First-principles data

| Crystal | Space group | System | Functional | Bulk modulus B0 [GPa] |
|---|---|---|---|---|
| tetragonal ZrRuZn5 | P4/mmm | - | PET-OMat-S (machine-learned potential) | 97 |
| tetragonal Ni5GaP | P4/mmm | on the lattice of Pd5GaP | r²SCAN | 34 |
| tetragonal Zr5Se4 | I4/m | - | r²SCAN | 84 |
| tetragonal MnFe4Co15 | P4/mmm | - | PET-OMat-S (machine-learned potential) | 143 |
| monoclinic ordered AlP0.6As0.4 | C2 | - | r²SCAN | 85 |
| tetragonal NbPt2Ni | I4/mmm | on the lattice of HfPt2Ni | GGA-PBEsol | 220 |
| Sr2HfSe4 | I4/mmm | - | PET-MAD-S 1.6 (machine-learned potential) | 53 |
| orthorhombic Mn3PtPdNi7 | Fmmm | - | PET-OMat-S (machine-learned potential) | 167 |
| triclinic C6H8Ga2O4 | P-1 | - | r²SCAN+D3(BJ) | 27 |
| monoclinic NaLiRu2Se6 | C2 | - | MACE-MPA-0 (machine-learned potential) | 34 |
| Cs2LiBiCl6 | Fm-3m | on the lattice of Cs2LiInCl6 | GGA-PBEsol | 35 |
| orthorhombic Ti2CrCN2 | Fmm2 | - | PET-OMat-S (machine-learned potential) | 239 |